Simulation summary

DFT-HSE06 gives Ca2BiSb2 (Immm) (under biaxial strain of +2.4% in the (100) plane) (remark: without LO-TO splitting) a highest phonon wavenumber at q = 0 (without LO–TO splitting) of 177 cm⁻¹.